tetragonal ordered Sn₀.₅Si₀.₅O₂ [I4̄, No. 82]
functional: DFT (PBEsol)
volume per atom: 17.9 Å³/atom